First-principles data

Task: estimate the rev-vdW-DF2//r2SCAN+rVV10 result for the reaction Al(PMe3)* + 3 F* → Al vacancy + AlF3(PMe3)(g) at a top Al atom (originally bonded to 3 F and 3 O) on fluorinated α-Al2O3(0001), with 10.2 F per nm² (in a rebuilt form of the surface, 1.37 nm² cell) (remark: not checked against measurements; a state may be metastable; the starting site has a lower form; the surface has many rebuilt forms, and lower ones may exist).
Answer: E_des(etch product) 4.48 eV

Task: estimate the r2SCAN+rVV10 result for the reaction Sn(hfac)* + 3 F* → Sn vacancy + SnF3(hfac)(g) at a top Sn atom (originally bonded to 6 F) on (001) SnF₄ (1.65 nm² supercell) (remark: not checked against measurements).
Answer: E_des(etch product) 4.38 eV

Q: What does RPBE//r2SCAN+rVV10 give for the reaction Hf(TMEDA)* + 4 F* → Hf vacancy + HfF4(TMEDA)(g) (TMEDA = tetramethylethylenediamine) at a top Hf atom (originally bonded to already come out onto the surface, 6.3 Å from its site, and has 6 F) on F-terminated m-HfO₂(1̄11) (18.3 F nm⁻²) (1.31 nm² supercell with the surface rebuilt) (remark: not checked against measurements; the surface has many rebuilt forms, and lower ones may exist; the surface is metastable, as it has a lower form)?
A: The E_des(etch product) is 0.39 eV.

Q: What does HSE06-D3(BJ)//r2SCAN+rVV10 give for the reaction InBr3* → In vacancy + InBr3(g) at a top In atom (originally bonded to 3 O and 3 F) on fluorinated bixbyite In₂O₃(111) with 3.4 F/nm² (1.78 nm² supercell) (remark: not checked against measurements; a state may be metastable)?
A: The E_des(etch product) is 5.57 eV.

Q: What does r2SCAN+rVV10 give for the reaction Cu(CH3COO)* + H* (on O) → Cu vacancy holding 1 H + Cu(CH3COO)(g) at a top Cu atom (originally bonded to 1 O) on clean Cu₂O(111) (1.24 nm² supercell) (remark: not checked against measurements; a state may be metastable; another spin state is close in energy; its electronic state is in doubt)?
A: The E_des(etch product) is 3.87 eV.

Q: What does HSE06-D3(BJ)//r2SCAN+rVV10 give for the reaction Zn(CH3)* + F* → Zn vacancy + ZnF(CH3)(g) at a top Zn atom (originally bonded to 4 F and 1 O) on fluorinated wurtzite ZnO(10-10), with 11.9 F per nm² (1.34 nm² cell) (remark: not checked against measurements; the surface is metastable, as it has a lower form)?
A: The E_des(etch product) is 1.71 eV.

Task: estimate the HSE06-D3(BJ)//r2SCAN+rVV10 result for the reaction AlI2* + F* → Al vacancy + AlFI2(g) at a top Al atom (originally bonded to 4 F and 2 O) on amorphous AlOF (in a rebuilt form of the surface, 1.39 nm² cell) (remark: not checked against measurements; a state may be metastable; one site of one small amorphous model).
Answer: E_des(etch product) 5.19 eV

Task: estimate the ωB97M-V//r2SCAN+rVV10 result for the reaction Zr(NH3)* + 4 F* → Zr vacancy + ZrF4(NH3)(g) at a top Zr atom (originally bonded to 6 F) on beta-ZrF₄ (100) (1.54 nm² supercell) (remark: not checked against measurements).
Answer: E_des(etch product) 4.03 eV